When the (V(O) + Si(Zr)) complex in monoclinic O₂Zr (charge +1, spin 1/2, on the O site with 3 Zr at a mean 2.09 Å, about C1 symmetry, nucleus: Zr with 6 O at 2.03 to 2.29 Å, with the most spin) is calculated with DD-PBE0 on HSE06 geometries (remark: hardly checked against measurements for such a metal; this charge is never the stable one; the orbital term is left out, and may be large; the isotropic part lacks core polarization), the axial ⁹¹Zr hyperfine coupling b (A∥ = a + 2b) is -16.1 MHz.